Computed values

[r2SCAN+rVV10] bare Cu(100) surface, band of the rock of CH3 bonded to N (mixed with the antisymmetric N-C stretch of CH3 bonded to N; the 4th highest in wavenumber of 4 such; one mode per cell) at the reacting site after the step SiMe3(NMe2) → SiMe3* + NMe2*, lateral cell size 1.0 nm² (remark: the product may have lower forms): portion of the band attributable to the stated motion = 55 %
[PBEsol ΔSCF on r2SCAN+rVV10 geometries] (101) surface of α-cristobalite SiO2 with a single-silanol density of 4.9 nm⁻², Sc atom (in C10H10O3Sc; bonded to 6 C, and to 2 O of the surface) of the adsorbed product of the step O-Sc(C5H5)2* + O3 → O-Sc(C5H5)(C5H5O3)* (earlier: ScCp3 binds at O-H and loses Cp as CpH), adsorption density 0.61 nm⁻² (remark: its lab check passed, but had no case like this; its calibration, in a metal, may not carry over; the product may have lower forms; less sure for a transition metal in a compound): Sc 2p3/2 BE (vs. E_vac of the adsorbate-free surface, one-point calibration to experiment) = 405.65 eV
[DD-PBE0 on HSE06 geometries] diamond cubic silicon, defect pair of S on a lattice site and Bi on a lattice site (SSi–BiSi), charge state 0, total spin 1/2, point group approx. Cs (remark: probably depends on the cell's size): integrated spin density summed over all Bi sites = 0.01 electrons, integrated spin density summed over all S sites = 0.04 electrons, integrated spin density summed over all Si sites = 0.96 electrons
[PBEsol on HSE06 geometries] wurtzite aluminum nitride (space group P63mc, No. 186), defect pair of substitutional Ca on the Al site and substitutional C on the N site (CaAl–CN), charge +1, spin 1/2, about Cs symmetry, nucleus: Al with 4 N at 1.85 to 1.91 Å, 1.91 Å from the atom with the most spin, mean of 2 alike (remark: this charge is never the stable one): atomic spin population (Voronoi partitioning) = -0.002 electrons
[DFT (r2SCAN)] amorphous In-Zn-O with In:Zn = 1:5, O atom (bonded to 1 In and 3 Zn; 2.41 Å from the defect) at interstitial H (charge -1; as H on metal; nearest metals Zn at 1.6 Å, Zn at 1.6 Å, Zn at 2.6 Å, Zn at 2.7 Å and Zn at 2.9 Å) (remark: such values missed their lab check; a learned potential made the glass; the structure isn't a minimum in HSE06; usually not the lowest form at this charge; includes a lasting rearrangement of the glass): C_Q(¹⁷O) = 5.63 MHz, asymmetry parameter of the nuclear quadrupole interaction = 0.29
[PBEsol ΔSCF on r2SCAN geometries] amorphous SiO2 between W(110) electrodes with 1.8 more O per nm², O atom (bonded to 2 Si at 1.62 to 1.65 Å with an angle of 141°; 1.9 Å from the defect's centre; 3.3 Å into the amorphous SiO2 from the electrode's outer plane) at an O vacancy (1.7 Å into the amorphous SiO2 from the electrode's outer plane) in a stack (remark: atoms' shifts narrowly missed their lab check; one small model of the interface; the stack has a lower, rebuilt form; the shift's zero is unsure by a few tenths of an eV): O 1s CLS vs. the mean BE 3–5.5 Å from the metal in defect-free a-SiO2 = -0.65 eV, O 1s core-level shift in the initial-state approximation, referenced to the average over sites 3–5.5 Å from the metal in defect-free a-SiO2 = -0.19 eV, final-state component of the O 1s CLS vs. the mean line in defect-free a-SiO2 at 3–5.5 Å from the metal = -0.46 eV
[r2SCAN+rVV10//rev-vdW-DF2] Ir(cod)Cp adsorbed on Ir(211) precovered with 7.7 CO per nm², 1.82 nm² cell, cod: 1,5-cyclooctadiene (remark: the same calculation in rev-vdW-DF2 missed its lab check on clean surfaces): formation energy (against Ir(cod)Cp(g)) = -2.08 eV
[DFT-PBEsol] Mo (molybdenum) (space group Im-3m, No. 229), ordered alloy formed by replacing 1 out of every 16 Mo atoms with Bi, charge-neutral Mo15Bi cell with Pm-3m symmetry: lattice constant a_avg expressed for the parent unit cell = 3.160 Å